| compound | symmetry | case | functional | result |
|---|---|---|---|---|
| Co4 Ge6 Mn1 | No. 121 | (001) surface plane, 4.3 Å thin film | DFT-PBEsol | workfunction 4.94 eV |
| Au3 Ba2 Sb4 Sn1 | No. 21 | Ba-site Y (Y_{Ba}), 1-in-6 replacement | DFT-PBEsol | N(E) within ~0.4 eV of E_F 0.348 states/eV per atom |